First-principles data

Task: estimate the r²SCAN result for an O vacancy holding two H (charge +1; as H2; the missing O was bonded to 3 Ga; nearest metals Ga at 2.2 Å, Ga at 2.2 Å, Ga at 2.5 Å, In at 3.5 Å and Ga at 3.7 Å) in indium gallium oxide (amorphous, 1 In per 5 Ga) (remark: not checked against measurements; a learned potential made the glass; it may ionize in a larger cell; this form is never the stable one in HSE06).
Answer: rms EPR linewidth ΔB_rms (whole pattern, In, Ga and H hyperfine structure) 64.1 mT, rms EPR linewidth ΔB_rms (whole pattern, In, Ga and H hyperfine structure, top-contributing nucleus left out) 39.1 mT and spin delocalization (participation ratio, fraction of the ~180-atom cell) 0.056

Q: What does CCSD(T)//ωB97X-D3(BJ) give for the splitting of a free CrO2F molecule into neutral CrO2 and F fragments (remark: not checked against measurements; some of this molecule's thresholds have a large triples correction; spin-contaminated)?
A: The 0 K bond dissociation energy is 5.03 eV.

Task: estimate the PBEsol ΔSCF on r²SCAN+rVV10 geometries result for a Cl atom (in CH3AlCl; bonded to Al, and to Ni of the surface) of reacted AlMe2Cl (split into CH3AlCl (on Ni and Si) and CH3 (on Si)) on clean NiSi(010) (Pnma setting, b the shortest axis) (adsorbed at an areal density of 0.89/nm²) (remark: not checked against measurements; the thin slab distorts; the surface is metastable, as it has a lower form; other products may be lower).
Answer: core-level Cl 2p3/2 binding-energy shift (relative to Cl bonded to Al in gaseous AlMe2Cl, after adding the adsorbate-free surface's work function) -1.76 eV

Q: What does r²SCAN+rVV10 give for benzene adsorbed on bare W(110) (coverage 0.88 × 10¹⁴ cm⁻², molecular state)?
A: The adsorbate charge state from Bader charge analysis (net charge, electron gain negative) is -1.08 e and the ΔΦ is -0.84 eV.

Task: estimate the r²SCAN+rVV10 result for Si0.5Ge0.5(100) with OH on each dimer's Si and H on its Ge, on alternate sides of the row, with adsorbed PH3 (coverage 0.82 × 10¹⁴ cm⁻², molecular state) (remark: one random arrangement of the alloy).
Answer: adsorbate charge state from Bader charge analysis (net charge, electron gain negative) 0.04 e and adsorption-induced vacuum level shift -0.19 eV

Task: estimate the r²SCAN result for wurtzite AlN with Ti on 4.17% of the cation sites and C on 4.17% of the anion sites (stress-free, one quasi-random Al46Ti2C2N46 cell) (remark: not checked against measurements).
Answer: a-axis lattice constant 3.126 Å and unit-cell dimension along the c axis 4.979 Å

Task: estimate the HSE06 result for Ga vacancy near the interface of coherently strained Al0.5Ga0.5N on GaN(0001) (6.0 Å into the Al0.5Ga0.5N from interface 2, the N face, (000-1), of GaN against Al0.5Ga0.5N, at a site bonded to 4 N, Fermi level at the VBM of GaN, against α-Ga) (remark: one site in one model; a broken-symmetry spin state; a hybrid's energy for a metal is a doubtful reference; not checked against measurements).
Answer: defect formation energy in charge state +1 7.35 eV

Q: What does ωB97M-V//r²SCAN+rVV10 give for SiCl4 adsorbed on bare rutile-phase GeO2(110) (coverage 0.93 per nm², reacted: split into SiCl3 (on O) and Cl (on Ge), 1 Si-Cl bond opened) (remark: not checked against measurements; depends on the slab's thickness; other products may be lower)?
A: The reactive adsorption energy relative to the gas-phase molecule (negative = exothermic) is -2.11 eV.